formula & symmetry & case & functional & remark & surface formation energy [J/m^2] \\
\hline
Cu5Al2Si & No. 139 & (100)-oriented surface, film 9.4 angstroms in thickness & r2SCAN & - & 1.42 \\
Nb3IrPt2 & No. 123 & (110)-oriented surface, film 4.0 angstroms in thickness & vdW-DF-C09 & doubtful: it includes the strain energy of another functional's geometry & 3.10 \\
Ba3Zn4Ge2 & No. 12 & (110)-oriented surface, film 12.4 angstroms in thickness & PET-MAD-S 1.6 (machine-learned potential) & - & 0.78 \\
TiPt4 & No. 74 & (100)-oriented surface, film 7.9 angstroms in thickness & PBEsol & - & 2.48 \\
SrSeO3 & No. 11 & (100)-oriented surface, film 8.4 angstroms in thickness & r2SCAN & - & 0.67 \\
Co5Ga4Al & No. 123 & (101)-oriented surface, film 11.1 angstroms in thickness & MACE-MPA-0 (machine-learned potential) & - & 2.25 \\
YB2C & No. 55 & (100)-oriented surface, film 6.7 angstroms in thickness & HSE12s & doubtful: it includes the strain energy of another functional's geometry & 2.55 \\
hexagonal perovskite CsVCl3 & - & (11-20)-oriented surface, film 10.8 angstroms in thickness & HSE06 & not the ground state & 0.16 \\
SrOs2O6 & No. 162 & (11-20)-oriented surface, film 10.6 angstroms in thickness & HISS+SOC & doubtful: it includes the strain energy of another functional's geometry & 0.41 \\
TaIrNiZn & No. 119 & (100)-oriented surface, film 7.8 angstroms in thickness & HSE06 & doubtful: it includes the strain energy of another functional's geometry & 2.59 \\
YAlCO & No. 186 & (11-20)-oriented surface, film 3.4 angstroms in thickness & r2SCAN+D3(BJ) & - & 1.64 \\
WNi3Zn2 & No. 123 & (110)-oriented surface, film 5.6 angstroms in thickness & r2SCAN-L & doubtful: it includes the strain energy of another functional's geometry & 2.13 \\